Relaxed structures from a DFT study of Mg on Al's site next to Zr on Al's site in AlN (P63mc)

They can include metastable forms, forms that only their symmetry keeps from distorting, and reference structures, such as a clean host or a free molecule. Many lattices were held, and may come from another functional. Learned potentials proposed many of the starting structures, and made any amorphous part.

A supercell with the defect (78 Al, 1 Mg, 80 N and 1 Zr atoms, charge -1, net moment 1 μB), relaxed in HSE06:
160
Lattice="-12.4285 0 0 6.2142 -5.3817 9.9579 -1.5536 13.4542 0" pbc="T T T"
Al -10.869 4.481 -0.001
Al -1.561 4.492 0
Al -12.42 7.163 0.002
Al -9.314 7.163 0.004
Al -3.125 7.155 0.001
Al -6.224 12.558 0.001
N -1.779 -0.781 1.832
N -1.572 9.599 1.829
N -7.724 -0.894 1.899
N -4.702 -0.891 1.898
N -9.285 1.845 1.903
N -6.215 1.8 1.897
N -3.135 1.836 1.896
N -0.005 1.792 1.907
N -10.867 4.473 1.905
N -7.755 4.504 1.902
N -4.678 4.483 1.899
N -1.557 4.48 1.9
N -3.139 7.117 1.9
N 0.023 7.124 1.9
N -9.317 7.166 1.907
N -6.217 7.179 1.901
N -10.881 9.859 1.909
N -7.771 9.86 1.907
N -4.662 9.866 1.903
N -10.66 -0.768 1.968
Zr -1.493 11.689 2.222
Al -7.763 0.898 2.481
Al -4.665 0.902 2.482
Al -1.595 0.937 2.493
Al -10.831 0.969 2.51
Al -9.3 3.611 2.496
Al -6.22 3.585 2.491
Al -3.12 3.606 2.488
Al -0.003 3.589 2.487
Al -10.861 6.259 2.497
Al -7.761 6.286 2.501
Al -4.685 6.262 2.5
Al -1.555 6.271 2.483
Al -3.136 8.899 2.492
Al 0.01 8.91 2.493
Al -9.324 8.961 2.492
Al -6.217 8.966 2.495
Al -10.801 11.662 2.512
Al -7.767 11.657 2.495
Al -4.723 11.672 2.496
N -9.291 -1.8 4.413
N -6.206 -1.793 4.394
N -3.11 -1.791 4.391
N -7.764 0.896 4.388
N -4.66 0.899 4.388
N -1.559 0.911 4.392
N 1.564 0.929 4.412
N -9.311 3.6 4.4
N -6.219 3.588 4.393
N -3.109 3.593 4.387
N -0.002 3.593 4.388
N -7.762 6.283 4.403
N -4.672 6.279 4.403
N -1.554 6.276 4.383
N 1.561 6.276 4.398
N -9.319 8.962 4.393
N -6.212 8.965 4.399
N -3.108 8.963 4.384
N 0.006 8.958 4.391
N 0.007 -1.791 4.47
Al -7.755 -0.895 4.992
Al -4.657 -0.895 4.985
Al -1.542 -0.891 4.974
Al 1.564 -0.891 4.968
Al -9.309 1.802 4.985
Al -6.213 1.791 4.976
Al -3.111 1.799 4.981
Al -0.001 1.798 4.982
Al -7.763 4.493 4.998
Al -4.662 4.481 4.978
Al -1.556 4.486 4.978
Al 1.554 4.482 4.978
Al -9.316 7.173 4.995
Al -6.218 7.177 5.02
Al -3.106 7.174 4.976
Al -0.001 7.17 4.978
Al -7.768 9.868 4.976
Al -4.652 9.87 4.975
Al -1.546 9.869 4.975
Al 1.553 9.864 4.981
N -6.221 -3.577 6.861
N -3.092 -3.579 6.862
N 0.002 -3.6 6.884
N 3.103 -3.588 6.878
N -7.762 -0.892 6.888
N -4.659 -0.898 6.883
N -1.558 -0.887 6.881
N 1.564 -0.891 6.879
N -6.212 1.786 6.874
N -3.108 1.794 6.88
N -0.002 1.797 6.881
N 3.113 1.79 6.879
N -7.767 4.485 6.9
N -4.657 4.47 6.861
N -1.556 4.483 6.878
N 1.549 4.479 6.872
N -9.321 7.173 6.897
N -6.221 7.174 6.934
N -3.097 7.178 6.861
N -0.003 7.174 6.87
Al 0.002 -1.794 7.441
Al -6.212 -1.792 7.477
Al -3.1 -1.79 7.471
Al 3.108 -1.79 7.463
Al -7.765 0.899 7.474
Al -4.657 0.895 7.471
Al -1.554 0.898 7.47
Al 1.553 0.896 7.462
Al -6.203 3.581 7.461
Al -3.107 3.585 7.477
Al -0.004 3.588 7.472
Al 3.097 3.579 7.463
Al -7.783 6.27 7.546
Al -4.632 6.261 7.473
Al -1.554 6.279 7.469
Al 1.542 6.273 7.459
Al -6.21 9.007 7.473
Al -3.107 8.966 7.468
Al -0.001 8.966 7.468
Al 3.109 8.981 7.46
N 4.656 -4.454 9.348
N -4.653 -4.313 9.316
N 3.068 3.546 9.346
N -6.192 3.564 9.348
N -4.519 6.197 9.314
N 1.51 6.268 9.343
N -1.553 -4.486 9.371
N 1.555 -4.483 9.37
N -6.227 -1.765 9.375
N -3.086 -1.76 9.368
N 0.001 -1.796 9.356
N 3.102 -1.783 9.365
N -4.654 0.891 9.368
N -1.545 0.901 9.369
N 1.541 0.887 9.362
N 4.656 0.903 9.374
N -3.092 3.56 9.375
N -0.004 3.586 9.37
N -1.532 6.273 9.362
N 4.542 6.207 9.459
Al 4.646 4.394 9.919
Mg -6.141 7.22 9.867
Al 3.029 7.208 9.92
Al -6.207 -3.57 9.952
Al -3.103 -3.555 9.953
Al -0.003 -3.587 9.951
Al 3.103 -3.574 9.956
Al -1.54 -0.887 9.954
Al 1.544 -0.9 9.951
Al 0 1.796 9.956
Al -4.645 4.479 9.952
Al -1.556 4.484 9.956
Al 1.549 4.485 9.951
Al -3.088 7.16 9.951
